DFT results

| Crystal | System | Method | Remark | Areal density of O(film)–Ag(electrode) contacts [per nm²] | Shortest O(film)–Ag(electrode) distance [Å] | Mean separation of film O and electrode Ag atoms in contact across the interface [Å] | Areal density of Ti(film)–Ag(electrode) contacts [per nm²] | Shortest Ti(film)–Ag(electrode) distance [Å] | Mean separation of film Ti and electrode Ag atoms in contact across the interface [Å] |
|---|---|---|---|---|---|---|---|---|---|
| a shorted capacitor of tetragonal (P4mm) PbTiO3 (001) between Ag(001) electrodes | 16 cation planes thick, ending in TiO2 below and PbO above, fcc Ag strained to fit the film, abrupt single-domain model, polarized toward the top interface, reached by spontaneous reversal from the opposite polarity, at the interface that the polarization points away from | r2SCAN+rVV10 | not checked against measurements; the electrode is strained by up to 5.0%; the film reconstructed here | 13.3 | 2.24 | 2.24 | 26.6 | 3.21 | 3.22 |